First-principles data

We ran r2SCAN meta-GGA on Ta$_{2}$WSi$_{3}$C$_{6}$ in P3m1, #156 and found that its mass density is 8.096 g/cm^3, its average nearest-neighbor distance is 1.954 Å, its unit-cell edge length a is 3.186 Å, its length of lattice vector c is 16.38 Å and its average distance from the Ta site to its 4 nearest neighbors is 2.065 Å.

We ran r2SCAN meta-GGA on TiGeO$_{4}$ in I-4m2, #119 and found that its mass density is 4.628 g/cm^3 and its average nearest-neighbor distance is 1.897 Å.

We ran DFT-LDA on C8H4F2O2 in C2/c (remark: doubtful: it relaxed to a cell whose proportions differ from the given one's by over 8%) and found that its E$_{form}$ is -0.37 eV/atom.

When PbCdSn$_{2}$S$_{4}$ in Imma, #74 (at the lattice parameters of PbCdSn$_{2}$Se$_{4}$) is calculated with r2SCAN meta-GGA (remark: doubtful: the gap is so narrow that the bands may be crossed or inverted), the calculated min. direct gap is 0.405 eV.

We ran HSE06 hybrid DFT on Na$_{2}$TlCl$_{5}$ in I4mm, #107 (remark: doubtful: two programs disagree under PBEsol) and found that its V/N is 42.8 Å^3/atom.

When FeNb$_{2}$TeS$_{5}$ in Cm, #8 is calculated with DFT-LDA, the D(E) averaged from about 0.2 eV below to about 0.2 eV above E$_{F}$ is 0.515 states/eV per atom and the highest spin moment of any atom is 2.184 μB.

We ran r2SCAN meta-GGA on V$_{6}$PdGa in Pm-3, #200 and found that its net magnetic moment μ is 0.27 μ_B/atom.

We ran r2SCAN+rVV10 on H2Ca2O3 in P-3m1 (-0.8% uniaxial strain along [11-20]) and found that its effective mass of electrons is 0.52 mₑ.

When CaPd$_{2}$Sn$_{2}$ in I4/mmm, #139 is calculated with PET-OMat-S (machine-learned potential), the E$_{form}$ is -0.64 eV/atom.

We ran evGW0@r2SCAN on MgZnGa$_{2}$Al$_{2}$O$_{8}$ in Imm2, #44 ((001) in-plane biaxial strain of -1.5%) and found that its calculated band gap is 6.47 eV.

When TiCoCu in I4mm, #107 (pressure: 7.5 GPa) is calculated with DFT (PBEsol), the unit-cell edge length a is 2.993 Å, the length of lattice vector c is 7.919 Å, the mass density is 7.975 g/cm^3 and the average nearest-neighbor distance is 2.457 Å.

We ran r2SCAN meta-GGA on Mg$_{3}$Pb$_{3}$Se$_{5}$Te in P3m1, #156 (at the lattice parameters of Mg$_{3}$Cd$_{3}$Se$_{5}$Te) and found that its calculated band gap is 1.02 eV.

We ran DFT (PBEsol) on Y$_{2}$Ni$_{4}$AlGe$_{3}$ in P-4m2, #115 and found that its V/N is 15.5 Å^3/atom.

When Cs2CrBr6 in Fm-3m (+3% uniaxial strain along [110], other dimensions held) is calculated with DFT (PBEsol), the net magnetic moment μ is 0.23 μ_B/atom.

We ran DFT-LDA on Ta2SiSeTe in P3m1 (-2% uniaxial strain along [1-100]) and found that its calculated band gap is 0.00 eV.

We ran OFR2 on CsCl-type CoSi ([111] axis strained uniaxially by +0.5%) and found that its net magnetic moment μ is 0.35 μ_B/atom.

We ran revTPSS on Sc2Hg3Sb4 in P-43m (+3.6% uniaxial strain along [110], other dimensions held) and found that its calculated min. direct gap is 0.532 eV.

When HfZrTiSe6 in P312 is calculated with rev-vdW-DF2, the V/N is 23.8 Å^3/atom.

We ran r2SCAN meta-GGA on Ge$_{5}$SnSe$_{4}$Te$_{2}$ in Pmm2, #25 and found that its V/N is 25.9 Å^3/atom.

When CsScSe2 in C2/c is calculated with SevenNet-l3i5+D3(BJ) (machine-learned potential), the K$_{0}$ is 14 GPa.

We ran PET-MAD-S 1.6+D3(BJ) (machine-learned potential) on ZrS$_{3}$ in P2$_{1}$/m, #11 (+2.25% shear deformation between [001] and [010]) and found that its ΔE vs. the undeformed cell is 0.698 meV atom⁻¹ and its σ$_{shear}$ is 0.476 GPa.

We ran DFT (PBEsol) on Hf$_{4}$CoP in P4/mcc, #124 ([001] axis strained uniaxially by -1.5%) (remark: doubtful) and found that its ΔE vs. the undeformed cell is 2.375 meV atom⁻¹.

We ran PBEsol+U on cubic SrNiYTaO6 in F-43m and found that its highest spin moment of any atom is 1.693 μB.

When NiAgIr$_{6}$ in P4/mmm, #123 is calculated with r2SCAN meta-GGA, the v$_{t}$ (polycrystal) is 2.618 km s⁻¹ and the Debye temperature from elastic constants is 359.7 K.